Crystal	Space group	System	Theory	Remark	Result
an isolated pair of neutral Co and Hg atoms	-	lowest electronic state found, positive if the Hg end is positive	scalar-relativistic r²SCAN	-	dipole at 0.35 Å internuclear separation -1.81 D; dipole at 0.4 Å internuclear separation -0.76 D; dipole at 0.45 Å internuclear separation 0.71 D; dipole at 0.5 Å internuclear separation 0.78 D; dipole at 0.6 Å internuclear separation 1.27 D; dipole at 0.7 Å internuclear separation 2.16 D
gaseous MgF2	-	name: magnesium difluoride	ωB97M-V//ωB97X-D3(BJ)	-	proportion of F 2p character in the vertically ionised molecular orbital 99 %; r.m.s. radius of the orbital that loses an electron on vertical ionisation 1.9 Å
gas-phase dissociation CdMe2 → CdMe + CH3	-	-	PBE0-D3(BJ)//ωB97X-D3(BJ)	not checked against measurements	bond dissociation energy D_0 2.59 eV
cubic diamond (C)	-	substitutional Mn atom, 1E20 defects/cc, defect charge -1, free-carrier scattering off	r²SCAN + T-matrix and Boltzmann transport	this method missed its lab check on dopants that give free carriers	defect contribution to the mean phonon scattering rate at 4 THz 1.0 ns⁻¹; defect contribution to the mean phonon scattering rate at 6 THz 10 ns⁻¹; defect contribution to the mean phonon scattering rate at 8 THz 220 ns⁻¹; defect contribution to the mean phonon scattering rate at 12 THz 100 ns⁻¹; defect contribution to the mean phonon scattering rate at 16 THz 130 ns⁻¹; defect contribution to the mean phonon scattering rate at 24 THz 110 ns⁻¹
amorphous HfO2 with 6.7 OH per nm²	-	MoCl5 adsorbed on a full inhibitor layer of butylphosphonic acid (bound by BuPO3H2 + OH* → PC4H10O3* + H2O; 3.3 per nm²), 1.19 nm² cell	rev-vdW-DF2//r²SCAN+rVV10	not checked against measurements; one patch of a glass that a learned potential made; the adsorbed precursor has a lower state, perhaps behind a barrier	molecular E_ads, negative for exothermic adsorption -0.52 eV
loss of one H atom from adsorbed CHOH to the Mo(110) surface, leaving COH* and H*	-	-	harmonic transition-state theory on r²SCAN+rVV10//rev-vdW-DF2	the same calculation in rev-vdW-DF2 missed its lab check on barriers	base-10 logarithm of the forward reaction rate constant in s⁻¹ at 200 °C 12.7; base-10 logarithm of the forward reaction rate constant in s⁻¹ at 300 °C 12.9; base-10 logarithm of the forward reaction rate constant in s⁻¹ at 400 °C 13.0; lg(k_rev/s⁻¹) at 300 °C, site-normalised, unit coverages 4.2
SiO2 on (110)-oriented Si	-	O atom (bonded to 2 Si at 1.62 Å with an angle of 149°; 1.6 Å from the defect's centre; 1.8 Å into the amorphous SiO2 from the interface) at a Si dangling bond (backed by two O and one Si) (charge 0; spin moment 1 μB; 1.4 Å into the amorphous SiO2 from the interface) in a stack	PBEsol ΔSCF on HSE06 geometries	atoms' shifts narrowly missed their lab check; one small model of the interface; the mean of any spin-split line	ΔBE(O 1s) vs. the interior mean of defect-free amorphous SiO2 -0.80 eV
Si in place of one Nb atom 4.6 Å below the Nb(110) surface	-	-	RPBE on rescaled rev-vdW-DF2 geometries	the same calculation in rev-vdW-DF2 missed its lab check on pure metals	E_f(Si_Nb) with respect to solid Si and Nb -1.03 eV
the gas-phase protolysis IrCl3 + HI → IrCl2I + HCl	-	-	PBE0-D3(BJ)//ωB97X-D3(BJ)	the same calculation in ωB97M-V missed its lab check on transition metals' reaction enthalpies; strong spin-orbit coupling is left out	heat of reaction ΔH at 298 K -56.7 kJ mol⁻¹
wurtzite Al0.75Sc0.25N with 2.08% Lu on the cation sublattice	-	0 GPa, Al35Sc12LuN48 quasirandom supercell, single configuration	LDA	the same calculation in r2SCAN+rVV10 missed its lab check	thickness coupling coefficient kt² 19.4 %
gaseous ZnCpMe	-	name: (cyclopentadienyl)(methyl)zinc	ωB97X-D3(BJ)	-	min. Zn-C distance (centre to ligand) 1.946 Å; longest centre–ligand distance r_max(Zn–C) 2.276 Å; C–Zn–Cp(centroid) angle 180 deg
a-SiO2/a-InGaZnO4 stack (model 2)	-	O atom (bonded to 1 H at 0.99 Å, 1 Zn at 1.94 Å and 2 In at 2.15 to 2.35 Å; bonded to the added H; 4.8 Å into the amorphous InGaZnO4 from the interface) at Mg on Ga's site with added H (charge 0; 4.3 Å into the amorphous InGaZnO4 from the interface) in a stack	r²SCAN ΔSCF on HSE06 geometries	atoms' shifts narrowly missed their lab check; one small model of the interface	ΔBE(O 1s) vs. the interior mean of defect-free amorphous InGaZnO4 1.82 eV
(2×2) phase of fcc-site O on Ir(111) at 1/4 ML coverage	-	N atom (bonded to O of the surface) of reacted NF3 (split into NO (with O from the slab, with no bond to the surface) and 3 × F (on Ir)), coverage = 0.98/nm2	r²SCAN+rVV10	other products may be lower	adsorbate–surface N–O bond length 1.10 Å; height z (z = 0 at the top heavy atom of the adsorbate-free surface) 2.1 Å
outward diffusion of H at the Ni-terminated δ-Ni2Si(100) surface	-	axes b < a < c, 1.9 H atoms/nm², from its most stable site 2.15 to 4.3 Å deep to that up to 2.15 Å deep, no tunneling	r²SCAN+rVV10 + harmonic transition-state theory on rescaled rev-vdW-DF2 geometries and vibrations	not checked against measurements	base-10 logarithm of the rate constant in s⁻¹ at 200 °C 9.3; base-10 logarithm of the rate constant in s⁻¹ at 300 °C 9.9; base-10 logarithm of the rate constant in s⁻¹ at 400 °C 10.4
diamond-cubic Ge	Fd-3m	Ti on Ge's site, net spin 1 μB at charge -1 and 2 μB at charge -2, in a metastable form at charge -1	DD-r²SCAN	it has rearranged away from the named sites; a lower state was found; one charge would lose its carrier to a band; this level is far from its measurements; such barriers missed their lab check, and real ones can be far lower	ΔEb for e⁻ capture (Marcus), initial charge state -1 0.12 eV; Marcus barrier height for hole trapping at the defect with charge -2 2.35 eV
gaseous (3-aminopropyl)triethoxysilane (APTES)	-	O atom (bonded to C and Si; one of 3 alike), gas phase, single molecule	r²SCAN+rVV10	-	bond length d(O-C) 1.43 Å; bond length d(O-Si) 1.63 Å